First-principles data

LaPd3O4 [Pm-3n]
functional: r2SCAN
5d-projected electron count per La site in the occupied bands: 1.3
EF-referenced center of mass of the occupied La 5d partial DOS: -5.16 eV
4f-projected electron count per La site in the occupied bands: 0.3
EF-referenced center of mass of the occupied La 4f partial DOS: -3.72 eV
4d-projected electron count per Pd site in the occupied bands: 8.7
EF-referenced center of mass of the occupied Pd 4d partial DOS: -3.17 eV

Ba2V5O8(PO4)4 [Cm]
functional: HSE06
largest absolute integrated magnetization in any V atomic sphere: 0.66 μ_B

Cu₃MgY₂ [P3̄m1]
functional: r2SCAN
interband ε2 at 3 eV: 7.6
interband ε2 at 5 eV: 6.6

Au₆Cu₅V [Immm]
functional: r2SCAN
formation energy: -0.04 eV atom⁻¹